dhcp Al, neutral Al$_\text{i}$, 48-atom supercell by PBEsol → maximum change in position of a host atom 1.168 Å
SnSiO4 (Cmmm), Sb substituting for Sn, 1 in 4 by LDA → a-axis length 6.274 Å, unit-cell parameter b 6.413 Å, unit cell dimension c 2.948 Å, average of the 6 shortest interatomic distances from the doping site 2.071 Å, ΔV$_{atom}$/V$_{atom}$ 1.838 %
monoclinic Se4 Sn1 Ti1 (P2$_{1}$/m, #11), In$_\text{Sn}$, x_In = 25% by PBE+D3(BJ) → a-axis length 8.606 Å, unit-cell parameter b 3.679 Å, unit cell dimension c 8.835 Å, average of the 6 shortest interatomic distances from the doping site 2.744 Å, ΔV$_{atom}$/V$_{atom}$ -1.167 %
triclinic Ge3 Sc2 Se3 Te3 (P$\bar{1}$, #2), As$_\text{Se}$ (6-fold site), substituted fraction x = 1/9 by PBEsol → a-axis length 5.590 Å, unit-cell parameter b 6.985 Å, unit cell dimension c 7.966 Å, average of the 6 shortest interatomic distances from the doping site 2.730 Å, ΔV$_{atom}$/V$_{atom}$ -0.624 %
monoclinic Hf1 S8 Sn3 (Cm, #8), Bi$_\text{Sn}$ (site 3 of 3), substituted fraction x = 1/6 by r2SCAN+D3(BJ)-ATM (remark: doubtful: the moment doesn't fit the electron count, so bands are partly filled on this k-mesh) → total magnetic moment per cell 0.653 μ_B, largest on-site spin moment 0.067 μ_B
O1-CoO2 (P-3m1), sheet, 3 layers by r2SCAN+D3(BJ) → electron work function 8.1 eV
TaNbV2O10 (P4), Cl substituting for O (site 4 of 4), 1 in 20 by PBE (remark: doubtful: the moment doesn't fit the electron count, so bands are partly filled on this k-mesh) → total magnetic moment per cell 0.778 μ_B, largest on-site spin moment 0.207 μ_B
orthorhombic Mo2 Re1 S8 Ta1 (Pmm2, #25), neutral V$_\text{S}$ (site 2 of 4), 24-atom supercell by r2SCAN+rVV10 → average outward breathing displacement of the defect's nearest neighbours -0.030 Å, maximum change in position of a host atom 0.044 Å
orthorhombic Hf1 Si2 Ti1 (Pmc2$_{1}$, #26) by PET-OMat-S (machine-learned potential) → cell volume per atom 16 Å^3/atom
tetragonal N3 Ta2 Ti1 (I4/mmm, #139) by r²SCAN → D(E) averaged from about 0.4 eV below to about 0.4 eV above E$_{F}$ 0.404 states/eV per atom
rhombohedral In1 O3 Sc1 (11$\bar{2}$0) (R$\bar{3}$, #148), slab thickness = 10.7 Å by LDA → calculated E$_{g}$^dir 2.410 eV
Sc6GaTe2 (P-62m), neutral Te vacancy, 27-atom cell by PBE → D(E) averaged from about 0.4 eV below to about 0.4 eV above E$_{F}$ 1.177 states/eV per atom
monoclinic Al4 N3 P1 (Pm, #6), neutral V$_\text{Al}$ (site 4 of 4), +1.5% biaxial strain in the (001) plane of the ordered structure, 32-atom supercell by HSE03 → calculated largest energy gap near the Fermi level 0.670 eV, calculated gap between the highest occupied and lowest unoccupied levels 0.484 eV, total magnetic moment per cell 1 μ_B, largest on-site spin moment 0.468 μ_B
rhombohedral Pb2 S1 Te1 (R$\bar{3}$m, #166) by PBEsol → cell volume per atom 29 Å^3/atom
monoclinic C2 Ge4 Pb1 Si5 (Cm, #8) by LDA (remark: doubtful: it includes the strain energy of another functional's geometry) → formation energy 0.4 eV per atom
monoclinic Ge1 O8 Si1 Sn2 (P2, #3), In$_\text{Ge}$, substituted fraction x = 1/4 by r2SCAN+D3(BJ) → total magnetic moment per cell 1 μ_B, largest on-site spin moment 0.105 μ_B